Calculated properties

Formula	Space group	Case	Functional	Remark	Theoretical band gap [eV]
Sn$_2$Ru$_2$LaY	P4mm	-	DFT (PBEsol)	-	0.00
PtHfSrBaO$_6$	Cm	-	WC	-	1.77
AlGa$_2$NAs$_2$	Cm	-	hybrid DFT (HSE06)	doubtful	0.20
Pt$_3$SSe$_5$	P3m1	-	HSE06+D3(BJ)	doubtful: it relaxed to a cell whose proportions differ from the given one's by over 8%	0.00
Hf4PtS6Se4	P3m1	-	r2SCAN+D3(BJ)	-	0.66
Zn$_3$Ru$_2$La	P6/mmm	-	hybrid DFT (HSE06)	-	0.00
ordered Cd$_{0.6}$Hg$_{0.4}$Se	I-4m2	uniaxial strain ε = -1% along [100]	HSE12	-	0.96
V$_2$TaC$_2$	Immm	-	vdW-DF3-opt2	-	0.00
AuSr$_2$P	R3m	-	GW (G₀W₀@r2SCAN)	-	1.09
Au$_3$NaK$_2$C$_6$	C2/m	-	CAM-B3LYP	-	5.14
ZnYPO	R-3m	under +6.75% shear between [1-100] and [11-20]	HISS	-	1.76
Zr$_2$MgSi	P4/mmm	same cell size and shape as MgZr$_2$Ga	hybrid DFT (HSE06)	-	0.00